Computed values

At the DFT (r2SCAN) level, GdB₂O₄F (No. 14) shows a net magnetic moment μ of 0.00 μB/atom. According to DFT (r2SCAN), Ta₄NbGe₃ (tantalum niobium germanide) (No. 140) has a net magnetic moment μ of 0.00 μB/atom. At the DFT (r2SCAN) level, Zn3TeSe2 (Cc) shows a net magnetic moment μ of 0.00 μB/atom. At the DFT (r2SCAN) level, Ce₂NiGa₁₀ intermetallic (No. 139) (remark: the magnetic order is undecided) shows a net magnetic moment μ of 0.00 μB/atom. According to r2SCAN+rVV10, InAl₂As₃ (indium aluminum arsenide) (No. 9) has a net magnetic moment μ of 0.00 μB/atom. At the DFT (r2SCAN) level, SrAgSn intermetallic (No. 62) shows a net magnetic moment μ of 0.00 μB/atom. According to r2SCAN+rVV10, PN9S (P21/c) has a net magnetic moment μ of 0.00 μB/atom. According to r2SCAN+rVV10, CuScTeS (No. 156) has a net magnetic moment μ of 0.00 μB/atom. At the MS2 level, CsCl-type YZn shows a net magnetic moment μ of 0.00 μB/atom. At the DFT (r2SCAN) level, Th₄Si₃S (No. 139) shows a net magnetic moment μ of 0.00 μB/atom. According to DFT (r2SCAN), Pd₅S₈ (palladium sulfide) (No. 216) has a net magnetic moment μ of 0.00 μB/atom. At the HSEsol level, Tl₂₄Zn₇SnCl₄₀ (thallium zinc tin chloride) (No. 119) shows a net magnetic moment μ of 0.00 μB/atom. According to DFT (r2SCAN), LaPr3Co8As8 (P4/mmm) (remark: 4f moments left out; the magnetic order is undecided) has a net magnetic moment μ of 0.00 μB/atom. According to DFT (r2SCAN), Fe₃Co₅ intermetallic (No. 123) has a net magnetic moment μ of 2.25 μB/atom. According to r2SCAN+rVV10, Tl₆PbI₈ (thallium lead iodide) (No. 225) has a net magnetic moment μ of 0.00 μB/atom. According to DFT (r2SCAN), W2Fe3Si (P63/mmc) has a net magnetic moment μ of 1.22 μB/atom. According to DFT (r2SCAN), Lu16Zr15SnO56 (Cm) has a net magnetic moment μ of 0.00 μB/atom. At the DFT (r2SCAN) level, Zr₂RuAl₃ intermetallic (No. 194) shows a net magnetic moment μ of 0.09 μB/atom. According to r2SCAN+rVV10, Na₂MgBr₄ (sodium magnesium bromide) (No. 55) has a net magnetic moment μ of 0.00 μB/atom. At the DFT (r2SCAN) level, CrZr₂₃N₁₂ (chromium zirconium nitride) (No. 25) shows a net magnetic moment μ of 0.00 μB/atom. At the DFT (r2SCAN) level, KCaBr3 (Pnma) shows a net magnetic moment μ of 0.00 μB/atom. At the r2SCAN+rVV10 level, Hg2ZnTe3 (Imm2) shows a net magnetic moment μ of 0.00 μB/atom. At the r2SCAN+rVV10 level, Rb₂Te₃ (rubidium telluride) (No. 62) shows a net magnetic moment μ of 0.00 μB/atom. At the DFT (r2SCAN) level, Y₂Fe₅Ni₃B₂ (yttrium iron nickel boride) (No. 183) shows a net magnetic moment μ of 0.00 μB/atom. At the r2SCAN+rVV10 level, Ca16Mg7CrBi16 (P1) shows a net magnetic moment μ of 0.00 μB/atom. At the DFT (r2SCAN) level, K₂MgS₂ (potassium magnesium sulfide) (No. 72) shows a net magnetic moment μ of 0.00 μB/atom. At the DFT (r2SCAN) level, Sc₂₇(CN)N₂₆ (No. 107) shows a net magnetic moment μ of 0.00 μB/atom. According to DFT (r2SCAN), KAgSn3 (I4mm) has a net magnetic moment μ of 0.00 μB/atom. At the r2SCANh level, La₁₂Bi₃PaO₂₈ (lanthanum bismuth protactinium oxide) (No. 12) shows a net magnetic moment μ of 0.00 μB/atom. According to r2SCAN+U+rVV10, MnRh₂O₄ (manganese rhodium oxide) (No. 227) has a net magnetic moment μ of 0.00 μB/atom. At the DFT (r2SCAN) level, AgRuTe₄ (silver ruthenium telluride) (No. 10) shows a net magnetic moment μ of 0.00 μB/atom. At the r2SCAN+rVV10 level, BaPb(BO3)2 (R-3) shows a net magnetic moment μ of 0.00 μB/atom.